Calculated properties

transition-state theory on optB88-vdW//r2SCAN+rVV10 run on bare W(110), HfI4 adsorbed on a full inhibitor layer of aniline (bound by aniline → C6H6N* + ½ H2; 2.7 per nm²), less one molecule per cell,, 1.48 nm² cell, gas at 10 Pa (remark: not checked against measurements; with estimated vibrations) finished: log₁₀ of the equilibrium fractional surface coverage of the undissociated molecule at 250 °C, reactions excluded = 0.0
transition-state theory on optB88-vdW//r2SCAN+rVV10 run on amorphous HfO2 with 6.7 OH per nm², bis(ethylbenzene)molybdenum adsorbed, 1.19 nm² cell, gas at 10 Pa (remark: not checked against measurements; crowded by its periodic images; one patch of a glass that a learned potential made) finished: log₁₀ of the equilibrium fractional surface coverage of the undissociated molecule at 250 °C, reactions excluded = -0.4
transition-state theory on r2SCAN+rVV10 run on bare TiN(100) slab, HfCl4 adsorbed on a full inhibitor layer of aniline (bound by aniline → C6H6N* + ½ H2; 4.5 per nm²), less one molecule per cell,, 10 Pa gas pressure, 1.78 nm² cell (remark: not checked against measurements; with estimated vibrations) finished: log₁₀ of the equilibrium fractional surface coverage of the undissociated molecule at 250 °C, reactions excluded = -7.4